Computed values

Q: What does TASK give for an ordinary C-C bond with 2 additional hydrogen atoms close to the interface between SiO2 and the polar surfaces of 4H-SiC, model 4 (d = 1.1 Å into 4H-SiC, interface 1: SiO2/Si-face 4H-SiC(0001)) (remark: one site in one model; a metastable level in HSE06; the same calculation in HSE06 missed its lab check)?
A: The transition level above valence band of 4H-SiC (-1/-2) is 2.21 eV.